Simulation summary

crystal; space group; system; theory; remark; result
Rh4Co; I4/m; neutral V_Co center, 30-atom cell; DFT-PBEsol; -; "DOS within ~0.4 eV of E_F 1.400 states/eV per atom; spin polarization ratio near the Fermi energy -2.56 %; M_tot per cell 9.856 Bohr magnetons; largest on-site spin moment 1.619 Bohr magnetons"
K2Na2ThO4; C2/m; -; r2SCAN+D3(BJ)-ATM; -; ΔH_f -2.35 eV per atom
Mo2VSe5Te; -; Nb_Mo center (next to 4 Se and 2 Te) in a sheet, 1 in 6; DFT-r2SCAN; -; "lattice constant a 3.379 Å; unit-cell parameter b 17.59 Å; thickness t measured between outermost atomic centres 3.570 Å; average of the 6 shortest interatomic distances from the doping site 2.641 Å; areal strain based on area per atom 0.862 %"
NbNiSi2; P4/nmm; (100) surface, 8.9 Å film; DFT-r2SCAN; doubtful; γ_surf 2.45 J m-2
Y8Si3PTe4; R-3m; neutral Si_i center, 32-atom cell, from the pure elements; DFT (LDA); doubtful: it includes the strain energy of another functional's geometry; E_form 1.58 eV
AgGaSe2; P-4m2; Zn substituting for Ga, 1 in 8; DFT-r2SCAN; -; energy of substitution 0.34 eV
MgVO3; Cmcm; (010) surface, 15.2 Å film; HSE12s; -; calculated band gap 4.55 eV
Pt2Ni5 (001); I4/mmm; 12.0 Å film; DFT-r2SCAN; -; net magnetization 0.64 μB per atom
Hf2Zr2S7Se; P3m1; Br substituting for S (site 1 of 7), 1 in 28; HSE06+D3(BJ); -; energy of substitution 0.35 eV
SrAg2GaSn (010); Imm2; 9.0 Å film; DFT-PBEsol; -; vacuum work function 3.73 eV
Ti2Co3Sn2; R3m; Pd_Co center (site 3 of 3), 1 in 12; SOGGA11; -; "DOS within ~0.4 eV of E_F 0.599 states/eV per atom; spin polarization ratio near the Fermi energy 30.69 %; M_tot per cell 4.936 Bohr magnetons; largest on-site spin moment 0.786 Bohr magnetons"
BaCuAlSi2; I-4m2; -; optB88-vdW; -; DOS within ~0.4 eV of E_F 0.249 states/eV per atom